DFT results

Calculations on Mo on one Ru site paired with F displaced from the center of a second, vacant Ru site in Ru (P63/mmc, no. 194) (supercell with 96 lattice sites) with RPBE on rescaled r2SCAN geometries (remark: the same calculation in r2SCAN missed its lab check on indium's pairs in Cu and Ag; may include binding to the vacancy beside F; the interaction reaches far, so further shells and periodic images may matter) yield a binding energy (most stable structure identified, positive for attraction and negative for repulsion) of 0.410 eV.
With DFT (r2SCAN), we obtain for the Si_Mo + H_i defect complex in Mo (Im3̄m) (108-site cell, d_pair = 1.83 Å, 2 host neighbors in common, CN(H–Mo) = 3) (remark: not checked against measurements) an E_bind (> 0 attractive, < 0 repulsive) of -0.190 eV.